rSCAN gives Ca$_{3}$GeO$_{5}$ (space group P-43m) a calculated bandgap of 3.13 eV.
r2SCAN predicts that AgAlGeS4 (space group I-4) has a formation energy per atom of -0.70 eV per atom.
PBEsol predicts that intermetallic FePd$_{2}$Ni$_{6}$ (space group C2/m) has a total magnetic moment per atom of 0.83 μB per atom.
HSE06+D3 gives Ga$_{3}$AlSe$_{2}$S$_{2}$ (space group P3m1) (uniaxial strain ε = +2.4% along [1-100]) an electron effective mass of 0.50 m_e.
GW (G0W0 from HSE06) gives Li$_{2}$CaGeSe$_{4}$ (space group I-42m) a calculated E$_{g}$^dir of 2.760 eV.
optB88-vdW predicts that ScZn$_{2}$SbO$_{6}$ (space group R3) has a volume of 11.5 Å3/atom.
rev-vdW-DF2 predicts that KSbCl4 (space group C2/m) has a formation energy per atom of -1.36 eV per atom.
rigid-ion Morse (force field) predicts that Li2Si3O7 (space group Pbcm) (-1.6% uniaxial strain along [100]) has an energy relative to the unstrained structure of 0.776 meV per atom and a uniaxial stress (tension positive) of -1.264 GPa.
HSE06 gives Fe2Co5Zn (space group I4/mmm) an electronic density of states near the Fermi level (within about 0.2 eV) of 0.225 states/eV per atom, a spin polarisation of the electronic states near the Fermi level of -1.45 % and a max. atomic spin moment m$_{s}$ of 3.211 μ_B.
r²SCAN+D3(BJ) predicts that BiS2 (space group C2/m) (-0.8% uniaxial strain along [001]) has a lattice parameter a of 15.80 angstrom, a lattice parameter b of 4.024 angstrom, a c of 11.32 angstrom, a mass density of 6.341 g/cm3, an average nearest-neighbor distance of 2.432 angstrom and a shortest Bi–X distance (X in the first shell) of 2.619 angstrom.
PBEsol gives intermetallic IrCu$_{4}$Al$_{5}$ (space group P4/mmm) a volume of 13.0 Å3/atom.
PBEsol gives RbMgCrCl6 (space group P312) a total magnetic moment per atom of 0.33 μB per atom.